Simulation summary

When PbCo2(HPO3)3 [Cm, No. 8] is calculated with r2SCAN+U, the average electron effective mass is 24.00 m_e.
When AuSbSe [Pc, No. 7] is calculated with r2SCAN+rVV10 shifted to the HSE06 gap, the calculated offset of the absorption onset above the band gap is 0.17 eV, the photon energy hν at the 10 per micron onset of direct absorption is 1.52 eV, the absorption coefficient at 589 nm from direct transitions is 36 per μm and the ideal solar cell efficiency for a 0.5 μm thick absorber with direct absorption only is 19.2 %.